According to r2SCAN, YCoGaGe₂ (yttrium cobalt gallium germanide) (I4mm) has a formation energy of -0.49 eV/atom.